Simulation summary

unpassivated Ge(100) p(2×2) surface with buckled dimers, reaction NH3 → NH2* + H* (dissociative adsorption), 1.28 nm² cell / r2SCAN+rVV10 / R(H-Ge) in the transition-state geometry, new bond 1.72 angstrom / R(N-Ge) in the transition-state geometry, new bond 1.95 angstrom / TS bond length of the H–N bond that is cleaved 1.64 angstrom / lower bound on the magnitude of the imaginary frequency at the transition state 978 1/cm
otherwise clean Si(001)-2×1, with its top layer of Ge, reaction C3H7* → H* + C3H6(g) (β-hydride elimination; the group's β H atom goes to a surface Ge atom that is two bonds from its site) at the two atoms of one dimer (Ge-C3H7 and Ge-H), 2.36 nm² cell / r2SCAN+rVV10 / saddle-point distance R(H···Ge) of the bond formed in the reaction 1.61 angstrom / TS bond length of the scissile C-H bond 1.97 angstrom / interatomic Ge-C distance at the TS for the shorter of two bonds that break 2.20 angstrom / interatomic Ge-C distance at the TS for the longer of two bonds that break 3.12 angstrom / transition-state ν_imag (lower bound) 464 1/cm